With ωB97M-V/SMD//B3LYP-D4 with no outer waters, we obtain for aqueous [La(H3SiO4)2(H2O)6]⁺ (square antiprismatic, singlet, ligand bound by 2 O, protonated at O ×6; ligand, in any protonation state: silicate) an intrinsic atomic orbital charge on La of 1.67 e, a mean intrinsic atomic orbital charge per H3SiO4 ligand of -0.68 e, a mean intrinsic atomic orbital charge per water ligand of 0.11 e and an intrinsic atomic orbital charge on the most positive H of 0.425 e.

Calculations on [La(SO4)(OH)(H2O)6] in water (distorted dodecahedral, singlet, ligand bound by 1 sulfuryl O; ligand, in any protonation state: sulfate) with ωB97M-V/SMD//B3LYP-D4 with no outer waters yield an intrinsic atomic orbital charge on La of 1.69 e, an intrinsic atomic orbital charge on the SO4 ligand of -1.59 e, a mean intrinsic atomic orbital charge per water ligand of 0.09 e, an intrinsic atomic orbital charge on the hydroxide ligand of -0.61 e and an intrinsic atomic orbital charge on the most positive H of 0.428 e.